Simulation summary

* silanol-terminated SiO2 (α-cristobalite, (101) face) with 4.9 single ≡Si–OH sites per nm², Cl atom (in C6H18Cl2GeSbSi2; bonded to Ge; accepting an H bond from O; one of 2 alike) of the adsorbed product of the step O-GeCl3* + Sb(SiMe3)3 → O-GeCl2(Sb(SiMe3)2)* + SiMe3Cl (earlier: GeCl4 binds at O-H and loses Cl as HCl), coverage 0.61 × 10¹⁴ cm⁻²: r²SCAN on r²SCAN+rVV10 geometries (remark: the product may have lower forms; less sure, as electrons probably drifted into a level that the hole pulls down) Bader charge of Cl (with the core hole, counting its charge) 0.10 e, adsorbate's gain of Bader electrons with the core hole (which overstates the charge transfer) 0.11